Computed values

| formula | space group | system | functional | strain energy [meV per atom] | uniaxial stress (tension positive) [GPa] |
|---|---|---|---|---|---|
| WMo3Se8 | P-6m2 | -0.5% uniaxial strain along [1-100] | GFN1-xTB (tight binding) | 0.208 | -0.675 |